DFT results

amorphous In-Ga-Zn-O (In:Ga:Zn = 3:1:2), O atom (bonded to 1 In and 2 Ga at 1.82 to 2.17 Å), defect-free quenched configuration #5 by r2SCAN meta-GGA (remark: such values missed their lab check; a learned potential made the glass) → C_Q(¹⁷O) 5.20 MHz, asymmetry parameter η of the electric field gradient tensor 0.15
amorphous InGaZnO4 of low density (5.24 g/cm³), O atom (bonded to 1 In, 1 Ga and 1 Zn; 3.60 Å from the defect) at interstitial H (charge +1; as a hydroxyl; nearest metals Zn at 2.4 Å, In at 2.6 Å, In at 2.9 Å, In at 3.1 Å and Ga at 3.2 Å) by HSE06 on r²SCAN geometries (remark: such values missed their lab check; a learned potential made the glass) → C_Q(¹⁷O) 5.15 MHz